Within r²SCAN+rVV10, BeS(111)A/hexagonal MoTe2(0001), lattice match 2 is found to have a work of separation per unit area of 0.395 J m-2, a shortest interfacial contact distance of 2.92 angstrom and an interface dipole Δ of 0.635 eV.
Within r²SCAN+rVV10, NiAl(110)/AgAlS2(101) (remark: this method failed a lab check: work of separation) is found to have a work of separation per unit area of 1.44 J m-2.
Within r²SCAN+rVV10, C2/m NbTe2(20-1) on P4/nmm CuMnAs(001) is found to have a work of separation per unit area of 1.56 J m-2, a shortest interfacial contact distance of 2.61 angstrom and a Φ(film) − Φ(substrate) of 0.444 eV.
Cr3Si(100)/Cu(100), lattice match 4 was studied in r²SCAN+rVV10, where its work of separation per unit area equals 3.84 J m-2, its shortest interfacial contact distance equals 2.26 angstrom and its Φ(film) − Φ(substrate) equals -0.454 eV.
Within r²SCAN+rVV10, SrPd2(110)/Cu(110), lattice match 4 is found to have a work of separation per unit area of 2.82 J m-2, a shortest interfacial contact distance of 2.39 angstrom and a Φ(film) − Φ(substrate) of -0.648 eV.
Sb2Te(0001)/Bi2O2Te(101) was studied in r²SCAN+rVV10 (remark: this method failed a lab check: work of separation), where its work of separation per unit area equals 0.351 J m-2.
Within r²SCAN+rVV10, bilayer PdSeO3 is found to have a separation energy per unit area of 0.404 J m-2, a shear stiffness of 40.4 GPa/nm and a gap between the layers' outermost nuclei of 2.09 angstrom.
Within r²SCAN+rVV10, V3B2(110)/Mg(10-10), lattice match 4 is found to have a work of separation per unit area of 2.87 J m-2, a shortest interfacial contact distance of 2.29 angstrom and a Φ(film) − Φ(substrate) of 1.66 eV.
Pnnm InS(100) on Pnma CaZrO3(100), fit 2 was studied in r²SCAN+rVV10, where its work of separation per unit area equals 0.783 J m-2, its shortest interfacial contact distance equals 2.05 angstrom and its interface dipole Δ equals 1.13 eV.
Within r²SCAN+rVV10, SrIn2P2(0001)/cubic ZrO2(111) is found to have a work of separation per unit area of 0.669 J m-2, a shortest interfacial contact distance of 2.16 angstrom and an interface dipole Δ of 0.256 eV.
Within r²SCAN+rVV10, In(101)/HfB2(10-11), lattice match 2 is found to have a work of separation per unit area of 1.88 J m-2, a shortest interfacial contact distance of 2.37 angstrom and a Φ(film) − Φ(substrate) of -0.405 eV.
LaAsTe(100)/RbErS2(0001), lattice match 2 was studied in r²SCAN+rVV10, where its work of separation per unit area equals 1.40 J m-2, its shortest interfacial contact distance equals 3.10 angstrom and its interface dipole Δ equals 2.95 eV.
Within r²SCAN+rVV10, TiAl(101) on top of TiO2-terminated SrTiO3(001) (remark: this method failed a lab check: a work of adhesion's change between two substrates) is found to have an interface separation energy of 2.05 J m-2, a work of adhesion (limited to the metal's work of cohesion) of 2.05 J m-2 and a wetting angle of 90.0 deg.
NaRhO2(0001)/CuGaSe2(101) was studied in r²SCAN+rVV10, where its work of separation per unit area equals 0.587 J m-2, its shortest interfacial contact distance equals 2.87 angstrom and its interface dipole Δ equals -2.59 eV.
Within r²SCAN+rVV10, Im-3m Li(100) on Fm-3m ScS(100) is found to have a work of separation per unit area of 0.791 J m-2, a shortest interfacial contact distance of 2.26 angstrom and a Φ(film) − Φ(substrate) of 0.309 eV.
P4/mmm SrNb4O6(001) on I4/mmm Sr3Ti2O7(001) was studied in r²SCAN+rVV10 (remark: this method failed a lab check: work of separation), where its work of separation per unit area equals 1.25 J m-2.